{"formula": "SrRhGe3", "sg": "I4mm, no. 107", "xc": "SevenNet-0 (machine-learned potential)", "lowest Γ-point phonon frequency excluding acoustic modes (imaginary reported as negative) [cm^-1]": 62.20}
{"formula": "CsInS2", "sg": "R-3m, no. 166", "xc": "PET-MAD-S 1.6 (machine-learned potential)", "enthalpy of formation [eV per atom]": -1.1}